First-principles data

tetragonal palladium(II) fluoride (102) surface, terminated by F over Pd, from the bulk band edges
functional: HSE06
electron affinity χ: 4.76 eV

MgTe in F-43m, (110) surface, ending in MgTe over MgTe, from the bulk band edges
functional: r2SCAN+rVV10
electron affinity χ: 3.03 eV

weberite-type Ag<sub>2</sub>MgGaF<sub>7</sub> (013) surface, terminated by 2 F over F and F, from the bulk band edges
functional: r2SCAN
electron affinity χ: 4.60 eV

LaAg(SeO<sub>4</sub>)<sub>2</sub> (010) surface in P-1, terminated by O over O and AgO, from the bulk band edges
functional: HSE06
electron affinity χ: 3.74 eV

SrCaZnAs2 in Cmc21, (010) surface, ending in Sr over As, from the bulk band edges
functional: HSE06
electron affinity χ: 1.58 eV

magnesium chromate (110) surface in C2/m, terminated by O over O and Mg, from the bulk band edges
functional: r2SCAN
electron affinity χ: 4.66 eV

Sr<sub>6</sub>Pt(CN<sub>2</sub>)<sub>2</sub>N<sub>3</sub> (110) surface in P2<sub>1</sub>2<sub>1</sub>2, terminated by 2 Sr over N, C, Sr, N, 2 N, N, Sr, C, N, 2 Sr, Sr, N, Sr, N and N, from the bulk band edges
functional: r2SCAN
electron affinity χ: 2.34 eV

monoclinic NiP2 in C2/c, (100) surface, ending in P over Ni, from the bulk band edges
functional: HSE06
electron affinity χ: 4.48 eV

X1-gadolinium oxyorthosilicate (010) surface, terminated by O over GdO, from the bulk band edges
functional: r2SCAN
electron affinity χ: 1.98 eV

LuCuO2 in R-3m, (01-15) surface, ending in half a plane of LuO2 over Cu, from the bulk band edges
functional: HSE06
electron affinity χ: 2.12 eV

Cu<sub>3</sub>GaAl<sub>2</sub>Se<sub>6</sub> (11-2) surface in C2, terminated by 3 Se over 3 Al, 3 Se and Ga<sub>2</sub>Al, from the bulk band edges
functional: r2SCAN
electron affinity χ: 4.19 eV

Ca3MnN3 in Cmcm, (010) surface, ending in Ca over 2 Ca, from the bulk band edges
functional: HSE06
remark: The ionisation energy lies outside the usual range, so it may be wrong
electron affinity χ: 0.97 eV

Pr<sub>3</sub>RuO<sub>7</sub> (100) surface in Amm2, terminated by Pr<sub>2</sub>O<sub>3</sub> over 2 O, from the bulk band edges
functional: r2SCAN
remark: 4f levels left out
electron affinity χ: 2.91 eV

potassium plumbite (01-1) surface in P-1, terminated by 2 K over K<sub>2</sub>PbO<sub>3</sub>, from the bulk band edges
functional: HSE06
electron affinity χ: 1.18 eV

K2AgBi in Cmcm, (100) surface, ending in K over AgBi, from the bulk band edges
functional: r2SCAN+rVV10
electron affinity χ: 1.07 eV

FeNF<sub>2</sub> (100) surface in C2/m, terminated by 2 F over 2 Fe, from the bulk band edges
functional: HSE06
electron affinity χ: 2.61 eV

chalcopyrite zinc silicon phosphide (110) surface in I-42d, terminated by ZnSiP<sub>2</sub> over ZnSiP<sub>2</sub>, from the bulk band edges
functional: HSE06
electron affinity χ: 3.91 eV

arsenopyrite iron arsenic sulfide (001) surface, terminated by As over S, from the bulk band edges
functional: HSE06
electron affinity χ: 4.25 eV

Ag<sub>2</sub>CdSiTeS<sub>3</sub> (110) surface in Cm, terminated by a half-occupied layer of Cd over S, from the bulk band edges
functional: r2SCAN
electron affinity χ: 4.52 eV

CdSnSbP (11-1) surface in Cc, terminated by a half-occupied layer of Sb over Sn, Sb and Sn, from the bulk band edges
functional: HSE06
electron affinity χ: 3.94 eV

NdP<sub>5</sub> (010) surface in P2<sub>1</sub>/m, terminated by P over P, P and P, from the bulk band edges
functional: HSE06
remark: 4f levels left out
electron affinity χ: 4.79 eV

C<sub>6</sub>H<sub>8</sub>Ag<sub>2</sub>N<sub>4</sub>O<sub>6</sub>S (100) surface in P-1, terminated by H over O (out of HO), H (out of HO) and O, from the bulk band edges
functional: HSE06
electron affinity χ: 3.79 eV

SbB<sub>2</sub>O<sub>4</sub>F (11-20) surface in P3<sub>2</sub>, terminated by F (out of OF) over B (out of SbB<sub>2</sub>), O, Sb, a half-occupied layer of O and O, from the bulk band edges
functional: HSE06
electron affinity χ: 2.35 eV

AgGaTeSe (11-1) surface in Cc, terminated by Ag over Se, from the bulk band edges
functional: r2SCAN+rVV10
electron affinity χ: 4.37 eV

magnesium gallate (001) surface in P4<sub>1</sub>22, terminated by a half-occupied layer of Ga over MgGaO<sub>4</sub>, from the bulk band edges
functional: r2SCAN
electron affinity χ: 3.07 eV

Cs<sub>3</sub>AlP<sub>2</sub> (100) surface in P2<sub>1</sub>/c, terminated by Cs over Cs and Cs, from the bulk band edges
functional: HSE06
electron affinity χ: 0.28 eV

Th2N2Te in I4/mmm, (101) surface, ending in Th over N, from the bulk band edges
functional: r2SCAN
electron affinity χ: 1.02 eV

LaIr3Si7 in R-3c, (11-23) surface, ending in Si over 2 Si, from the bulk band edges
functional: r2SCAN
electron affinity χ: 4.12 eV

15R-zinc sulfide (01-12) surface, terminated by a half-occupied layer of Zn over S, Zn, S and Zn, from the bulk band edges
functional: HSE06
electron affinity χ: 3.56 eV
measured: ZnS (cubic, F-43m): electron affinity 3.9 eV (298 K)

BiVSbO6 in C2/c, (110) surface, ending in VSb over 4 O, from the bulk band edges
functional: r2SCAN+U
electron affinity χ: 4.55 eV

SrLaO2(O2) in Cm, (110) surface, ending in Sr over O, from the bulk band edges
functional: r2SCAN
electron affinity χ: 2.81 eV

V<sub>2</sub>Fe<sub>3</sub>Ge<sub>2</sub> (10-11) surface in R3m, terminated by V over Fe, Ge, Fe, V and Fe, from the bulk band edges
functional: HSE06
electron affinity χ: 2.92 eV